Q: What does HSE06-D3(BJ)//r2SCAN+rVV10 give for the reaction O-H* + ZnEt2 → O-ZnEt* + C2H6 (first ligand exchange) on hydroxylated rutile SnO<sub>2</sub>(110) with 4.7 terminal OH and 4.7 μ-OH per nm² (slab model with a 1.29 nm² lateral cell) (remark: r2SCAN+rVV10 missed its lab check on barriers; sensitive to the slab's thickness; the path was followed in a higher electronic state)?
A: The transition-state energy (relative to the separated reactants) is -0.35 eV and the reverse barrier (from the adsorbed products) is 1.49 eV.